{"compound": "HfAuCuIn", "space_group": "F-43m", "method": "r2SCAN", "bulk modulus [GPa]": 142}
{"compound": "KIrS2", "space_group": "P-3m1, trigonal", "method": "PBEsol", "bulk modulus [GPa]": 78}
{"compound": "TiRh2In", "space_group": "P4/mmm", "method": "PET-MAD-S 1.6 (machine-learned potential)", "remark": "doubtful: it relaxed to a cell whose proportions differ from the given one's by over 8%", "bulk modulus [GPa]": 165}
{"compound": "Sc3ZrO", "space_group": "Pm-3m, cubic", "method": "PBEsol", "bulk modulus [GPa]": 97}
{"compound": "ZrNi2Zn3", "space_group": "P6/mmm, hexagonal", "method": "PBEsol", "bulk modulus [GPa]": 151}
{"compound": "CuGa3Sb2Se2", "space_group": "P-4m2", "method": "PET-OMat-S (machine-learned potential)", "bulk modulus [GPa]": 50}
{"compound": "BaMgZn2Ga2", "space_group": "P-3m1, trigonal", "method": "PET-OMat-S (machine-learned potential)", "bulk modulus [GPa]": 41}
{"compound": "HfNbSi", "space_group": "Ima2, orthorhombic", "method": "PBEsol", "bulk modulus [GPa]": 174}